DFT results

formula	symmetry	functional	remark	net spin moment [μB/atom]
InZn₂SbO₆	R3	r2SCAN+rVV10	-	0.0
CdZn4Te4Se	Imm2	r2SCAN+rVV10	-	0.0
YNi4As	Cmmm	r2SCAN meta-GGA	-	0.0
Ni₁₅ZrSb₄	P2/c	r2SCAN meta-GGA	-	0.0
Y2MgNi2	Cmmm	r2SCAN meta-GGA	-	0.0
Zn₈Cd₃MgTe₁₂	P1	HSEsol	-	0.0
Al₁₅CoGe₁₆O₄₈	P312	r2SCAN meta-GGA	-	0.0
CaCoTi(PO4)3	R3c	r2SCAN meta-GGA	-	0.0
Sr2ZnTeO6	C2/m	r2SCAN meta-GGA	-	0.0
YCuGa3	I-4m2	r2SCAN meta-GGA	-	0.0
MgGeO₃	Pbca	HSE06 hybrid DFT	-	0.0
BeGeAs₂	I-42d	HSE06+D3	-	0.0
Ca₇CdO₁₆	P1	r2SCAN0	-	0.0
CrAg₂F₈	P2₁/c	r2SCAN meta-GGA	-	0.0
AlFe₂Y	Pmma	r2SCAN meta-GGA	the magnetic order is undecided	1.1
Dy5S4	R-3m	r2SCAN meta-GGA	4f moments left out; the magnetic order is undecided	0.0